crystal, symmetry, system, functional, result
WSb2S, C2/m, "(010) surface, 4.8 Å film", r²SCAN, surface formation energy 0.8 J/m²
orthorhombic RuAgSn4, No. 69, "neutral Ag-on-Ru antisite, 24-atom cell", vdW-DF2, density of states within about 0.4 eV of the Fermi energy 0.374 states/eV per atom
HfPd2P2, P-3m1, "neutral Hf-on-P antisite, 30-atom cell", LAK, density of states within about 0.4 eV of the Fermi energy 0.449 states/eV per atom
stannite CZTS, -, "substitutional Cd on the Cu site, 1 in 10", PBEsol, ΔE_sub 0.3 eV